First-principles data

Within BLYP, the barium strontium telluride Ba4SrTe5 in I4/mmm, tetragonal is found to have a calculated direct gap Eg,dir of 1.761 eV.